Simulation summary

According to r2SCAN meta-GGA, an H atom (neighbours Zn at 1.65 Å (which has 3 O), In at 1.85 Å (4 O); nearest O at 2.74 and 2.88 Å) at interstitial H (charge -1; as H on metal; nearest metals Zn at 1.7 Å, In at 1.9 Å, Ga at 3.1 Å, Ga at 3.4 Å and Zn at 3.4 Å) in reduced-density amorphous InGaZnO<sub>4</sub> (ρ = 5.53 g cm⁻³) (remark: such values missed their lab check, which had only other elements; a learned potential made the glass; usually not the lowest form at this charge) has a NQCC C_Q for ²H of 0.078 MHz and an asymmetry parameter of the nuclear quadrupole interaction of 0.18.
According to transition-state theory on r2SCAN+rVV10, H2 adsorbed on pristine Pt(111) (1.07 nm² cell, gas at 10 Pa) (remark: its electronic state is in doubt) has a log10 of the equilibrium fractional coverage by the intact molecule at 250 °C, ignoring reactions of -5.9.